Simulation summary

compound	symmetry	case	theory	remark	result
Co-doped zinc-blende ZnO (16.7% of cations replaced)	-	stress-free, one quasi-random Zn40Co8O48 cell	r2SCAN+rVV10	an electronic state is unsure	effective coordination number of Zn 4.0; mean bond length of Zn 1.965 Å; effective coordination number of Co 4.0; mean bond length of Co 1.967 Å; effective coordination number of O 4.0; mean bond length of O 1.965 Å
non-crystalline Ga-Zn oxide of metal composition Ga:Zn = 2:1	-	Ga atom (bonded to 4 O; 3.95 Å from the defect) at interstitial H (charge -1; as a hydroxyl; nearest metals Ga at 2.5 Å, Ga at 2.7 Å, Ga at 3.1 Å, Ga at 3.3 Å and Ga at 3.3 Å)	LAK on r2SCAN geometries	such values missed their lab check; a learned potential made the glass; metals trap two of the electrons; includes a lasting rearrangement of the glass; the sign means little, as η is near 1	quadrupole coupling C_Q of ⁷¹Ga -15.7 MHz
clean platinum (111) surface	-	ordered monolayer of the phosphonic acid C4H11O3P (R-PO(OH)2 → RPO3H* + ½ H2, R = butyl), 5 molecules per nm², 1 per cell	rev-vdW-DF2	this kind of calculation missed its lab check; such changes were mostly too negative; includes a rearrangement of the surface	change in work function on coating -2.35 eV
Pb-doped Si3Ge (P-4m2, 1.5×10²¹ cm⁻³, 12.5% of Ge sites substituted)	-	ordered alloy, periodic array of neutral dopants, at the undoped r2SCAN lattice, no spin-orbit coupling	DFT-r2SCAN	not checked against measurements	energy of the conduction valley at 0.33 of the way from Γ to Z relative to the band edge (undoped host) 0.189 eV; change on doping in the energy of the conduction valley at 0.33 of the way from Γ to Z relative to the band edge 0.097 eV
wurtzite aluminum nitride	-	point defect C_Al, net spin 1 μB at charge -2 and 0 μB at charge -3, in a metastable form at charge -3	DD-r2SCAN	it has rearranged away from the named sites; one charge is never the lowest (negative U); one vibration describes it poorly; such values missed their lab check	Huang Rhys factor (charge -2, from the geometry of charge -3) 18; effective phonon energy (charge -2, along the -2/-3 configuration coordinate) 69 meV; Huang Rhys factor (charge -3, from the geometry of charge -2) 40; effective phonon energy (charge -3, along the -2/-3 configuration coordinate) 50 meV; emission width at 0 K (hole capture at charge -3) 0.44 eV
bilayer of GaSe-type Ga2SSe (Se-Ga-Ga-S from the bottom) on GaSe in AbbA BaaB stacking	-	sites lettered from the bottom, anions in capitals, strained to a common lattice	HSE06 on r2SCAN+rVV10 geometries	not checked against measurements	calculated band gap 2.6 eV
CH3CNHCH adsorbed on Co/Si-terminated CoSi2(110)	-	-	optB88-vdW//rev-vdW-DF2	the same calculation in rev-vdW-DF2 missed its lab check	formation energy (against CH4(g), NH3(g) and H2(g)) 2.89 eV
silicon-rich hydrogenated amorphous silicon nitride (SiN:H) with 13% H (modelled as Si52N56H16)	-	reaction Si-N + HCl → Si-Cl + H-N of one molecule with one Si-N bond, at one 1.78 Å bond picked for a low transition state, with the attacked Si bonded to 3 N and 1 Si, and the leaving N to 3 Si at angles of 103° and 113° to the bond, with the molecule beside it, before it reacts	r2SCAN+rVV10	the glass is a bond-switching model	distance from the attacked Si to the leaving N 1.79 Å; distance from the attacked Si to the molecule's Cl 3.61 Å; distance from the molecule's Cl to the transferred H 1.30 Å; distance from the leaving N to the transferred H 2.11 Å
monoclinic hafnia	-	Nb_Hf–Va_O center, in its lowest form at each charge	DFT-HSE06	the supercell may bias an open shell's anisotropy; not checked against measurements	slope of the formation energy with tensile biaxial strain in the (001) plane (charge 0) 42 meV/%; slope of the formation energy with tensile strain under uniaxial stress along [100] (charge 0) 11 meV/%
a-HfO2/a-SiO2 stack	-	added O atom (bonded to 2 O at 1.43 to 1.44 Å with an angle of 104°; 5.4 Å into the amorphous HfO2 from the interface) at interstitial O (charge +2; 5.4 Å into the amorphous HfO2 from the interface) in a stack	r2SCAN ΔSCF on HSE06 geometries	atoms' shifts narrowly missed their lab check; one small model of the interface; includes a wider rearrangement of the stack; a final state kept from drawing electrons into an empty level	core-level O 1s binding-energy shift (relative to the mean line inside the amorphous HfO2 without the defect) 4.68 eV
cubic HfC (hafnium monocarbide)	Fm-3m, no. 225	in shear on (111) along [11-2], other stresses relaxed	RPBE	the same calculation in r2SCAN missed its lab check; in r2SCAN an instability sets in before the peak	ideal shear strength (first peak of the true stress) 49.5 GPa
4H-silicon carbide	-	Al atom occupying a Si lattice site next to a vanadium atom occupying a Si lattice site, 4H polytype, charge -1, spin 1/2, on the hexagonal site of Si and the quasi-cubic site of Si, about Cs symmetry	PBEsol on HSE06 geometries	-	net spin on all the Al atoms 0.00 electrons; net spin on all the C atoms -0.01 electrons; net spin on all the Si atoms 0.10 electrons; net spin on all the V atoms 0.91 electrons
amorphous LaAlO3 network	-	reaction Al-O + NH3 → Al-NH2 + H-O of one molecule with one Al-O bond, at one 1.79 Å bond picked as typical, with the attacked Al bonded to 4 O, and the leaving O to 2 Al and 1 La at angles of 93° and 126° to the bond	r2SCAN+rVV10	not checked against measurements; a learned potential made the glass; other bonds change too; the search is unsure in glasses with a metal; includes a lasting rearrangement of the glass	energy of the molecule beside the bond before it reacts (relative to the free gas and the empty glass) 0.98 eV
α-germanium	-	Al_Ge–Va_Ge center, in its lowest form at each charge	DD-r2SCAN	-	lowest principal value of the elastic dipole (positive if it expands the crystal) (charge -2, Fermi level at the valence band top) -24.8 eV; middle principal value of the elastic dipole (positive if it expands the crystal) (charge -2, Fermi level at the valence band top) -8.6 eV; highest principal value of the elastic dipole (positive if it expands the crystal) (charge -2, Fermi level at the valence band top) -3.2 eV
single Ag adatom on single-layer MoS2 with its in-plane lattice constant expanded by 3% in both directions	-	-	transition-state theory on r2SCAN+rVV10	this method missed its lab check on barriers; only a scale, as the barrier is under 3 kT	rate per path of hopping in the easiest direction (25 °C) 9.6e+10 s⁻¹; rate per path of hopping in the easiest direction (100 °C) 1.6e+11 s⁻¹; rate per path of hopping in the easiest direction (250 °C) 3e+11 s⁻¹; rate per path of hopping in the easiest direction (400 °C) 4.3e+11 s⁻¹
bare Co(0001) surface	-	surface Co atom (bonded to 9 Co, and to N of the adsorbate; 0.2 Å above the adsorbate-free surface's top heavy atom) beside intact adsorbed N2, coverage 1.19 per nm²	r2SCAN ΔSCF on r2SCAN+rVV10 geometries	about the mean of a spin-split line	core-level Co 2p3/2 binding-energy shift (relative to the substrate's own line) 0.03 eV; initial-state part of the Co 2p3/2 shift (relative to the substrate's own line) -0.22 eV; final-state (screening) part of the Co 2p3/2 shift (relative to the substrate's own line) 0.25 eV
amorphous oxide with a metal composition of In:Ga:Zn = 2:1:3	-	O atom (bonded to 1 In, 1 Ga and 3 Zn; 3.12 Å from the defect) at interstitial H (charge +1; as a hydroxyl; nearest metals Zn at 2.5 Å, Zn at 2.5 Å, Zn at 2.6 Å, In at 2.7 Å and In at 3.2 Å)	HSE06 on r2SCAN geometries	such values missed their lab check; a learned potential made the glass; includes a lasting rearrangement of the glass	quadrupole coupling C_Q of ¹⁷O 0.70 MHz
amorphous oxide with a metal composition of In:Ga:Zn = 4:1:1	-	O atom (neighbours In at 2.11 Å (which has 5 O), In at 2.15 Å (5 O), In at 2.19 Å (6 O); 2.65 Å from the defect) at an O vacancy with one H 2.0 Å away (charge 0; as H on metal; the missing O was bonded to 3 In and 1 Zn; the metals nearest to the vacant site are In at 1.9 Å, Ga at 1.9 Å, In at 2.5 Å, In at 3.0 Å and Zn at 3.0 Å)	DFT-r2SCAN	a learned potential made the glass; the structure isn't a minimum in HSE06; it may ionize in a larger cell; this form is never the stable one in HSE06	net s spin on the atom (in its PAW sphere) 0.004 electrons; net p spin on the atom (in its PAW sphere) 0.071 electrons
a 4-atom Mn cluster on bare β-Si3N4(0001)	-	unreacted with the surface	DFT-PBEsol	the same calculation in r2SCAN+rVV10 missed its lab check; an atom lies within the surface; its magnetic state differs between methods; the surface is metastable, as it has a lower form; the flat form isn't level	energy of the heaped or upright form less the flat-lying form 0.86 eV
BN	F-43m	La on B's site, charge +2, no free-carrier scattering, 1e20 defects/cm³	HSE06 (partly with r2SCAN force constants) + T-matrix and Boltzmann transport	the same calculation in r2SCAN missed its lab check on dopants that give free carriers; from a small supercell, whose images affect the defect strongly	mean phonon-defect scattering rate from the mass change alone (3 THz) 3.8 ns⁻¹; mean phonon-defect scattering rate from the mass change alone (4 THz) 21 ns⁻¹; mean phonon-defect scattering rate from the mass change alone (6 THz) 990 ns⁻¹; mean phonon-defect scattering rate from the mass change alone (8 THz) 200 ns⁻¹; mean phonon-defect scattering rate from the mass change alone (12 THz) 64 ns⁻¹; mean phonon-defect scattering rate from the mass change alone (16 THz) 57 ns⁻¹
cubic Ga7AlAs8	F-43m, no. 216	point defect Pt_Ga, an ordered alloy, on the 4a site with 4 As neighbours at a mean 2.46 Å	DFT-r2SCAN	-	Bader charge of the Pt atom (defect charge 0) -0.38 e; Bader charge of the Pt atom (defect charge -1) -0.40 e; Bader charge of the Pt atom (defect charge -2) -0.49 e
ZB gallium(III) arsenide	-	point defect Cl_As, net spin 1 μB at charge +1 and 0 μB at charge 0	DFT-HSE06	one charge is never the lowest (negative U); such values missed their lab check	relaxation energy (charge 0, from the geometry of charge +1) 0.71 eV
reaction Ta((CH3)3CN)(N(CH3)2)3(NH3)* → Ta((CH3)3CN)(N(CH3)2)2(NH3)* + N(CH3)2* on N-terminated ε-TaN(10-11)	-	-	r2SCAN+rVV10//rev-vdW-DF2	this method puts whole depositions too far uphill; a pose with a barely broken bond is lower	reaction energy (each species adsorbed separately) -2.33 eV
single Br atom on a pristine freestanding 1H-MoS2 monolayer	-	at the transition state for passing through	r2SCAN+rVV10	bonds of the sheet break open; new bonds form within the sheet; the top may be in a higher spin state	harmonic wavenumber of the guest with the sheet held still (highest mode) 298 cm-1; harmonic wavenumber of the guest with the sheet held still (2nd highest mode) 182 cm-1; harmonic wavenumber of the guest with the sheet held still (3rd highest mode) 113 cm-1